{"formula": "niningerite (magnesium sulfide)", "xc": "time-dependent LDA", "main peak of electron energy loss by TDDFT [eV]": 17.5}
{"formula": "tantalum niobium oxide (TaNb2O3)", "sg": "P42/mmc, #131", "xc": "DFT (r2SCAN)", "root-mean-square Fermi velocity [10⁵ m/s]": 5.99}
{"formula": "Zr5OsSn2 intermetallic", "sg": "I4/mcm, #140", "xc": "r2SCAN+rVV10", "volume [Å³ per atom]": 22}
{"formula": "thallium niobium tungsten oxide (TlNbWO6)", "sg": "Imma, #74", "xc": "DFT (r2SCAN)", "density [g/cm³]": 6.89, "energy above competing phases [meV/atom]": 3, "cohesive energy [eV/atom]": 6.07}